1. Nb3W3C5 [Cm], +1.6% biaxial strain in the (001) plane, other dimensions held: r2SCAN ⟨d_NN⟩ 2.114 Å, shortest Nb–neighbor distance in the first coordination shell 2.080 Å, longest Nb–neighbour distance in the first coordination sphere 2.311 Å
2. NiSBr [Pmmn], on the lattice of CrSBr: rev-vdW-DF2 ⟨d_NN⟩ 2.332 Å, avg. NN distance at the Ni site (6 neighbors) 2.369 Å
3. Fe4CoNi [Pm], +2.25% shear strain between [100] and [010]: PBEsol ⟨d_NN⟩ 2.410 Å, shortest Ni–neighbor distance in the first coordination shell 2.428 Å, longest Ni–neighbour distance in the first coordination sphere 2.843 Å
4. Zr3Cu [Pm-3m], -1.5% uniaxial strain along [111], other dimensions held: r2SCAN ⟨d_NN⟩ 3.012 Å, shortest Cu–neighbor distance in the first coordination shell 3.012 Å, longest Cu–neighbour distance in the first coordination sphere 3.042 Å